{"compound": "Ge3S2Se3Te", "space_group": "P3m1", "method": "r2SCAN+rVV10", "E_f [eV per atom]": -0.16}
{"compound": "Cu2SnS3", "space_group": "Imm2", "observed": "Cu2SnS3 (phase not stated): formation enthalpy -263.79 kJ/mol (298 K, from measured reaction enthalpy plus reference data)", "method": "r²SCAN", "E_f [eV per atom]": -0.44}
{"compound": "Sn2Ge3", "space_group": "C2/m", "method": "SevenNet-0 (machine-learned potential)", "E_f [eV per atom]": 0.04}
{"compound": "RbLiCl2", "space_group": "P4/nmm", "method": "r²SCAN", "E_f [eV per atom]": -2.15}
{"compound": "In2GaTe2Se", "space_group": "P-3m1", "method": "HSE", "E_f [eV per atom]": -0.33}
{"compound": "Mg2CdZnO4", "space_group": "Cm", "method": "LDA", "E_f [eV per atom]": -2.21}
{"compound": "Rb2PdF3Br", "space_group": "Amm2", "method": "SevenNet-0 (machine-learned potential)", "E_f [eV per atom]": -1.92}
{"compound": "Au2Al2STeSe2", "space_group": "C2", "method": "r²SCAN", "E_f [eV per atom]": -0.56}
{"compound": "Cd2AgGaTe4", "space_group": "I-42m", "method": "r²SCAN", "E_f [eV per atom]": -0.45}
{"compound": "AgCu2AsTe4", "space_group": "I-42m", "method": "SCAN+rVV10", "remark": "doubtful: it includes the strain energy of another functional's geometry", "E_f [eV per atom]": -0.01}
{"compound": "Pd5Cu", "space_group": "P-62m", "method": "HSE", "remark": "doubtful: it includes the strain energy of another functional's geometry", "E_f [eV per atom]": -0.03}
{"compound": "Pt7Cu", "space_group": "Fm-3m", "method": "AM05", "E_f [eV per atom]": -0.07}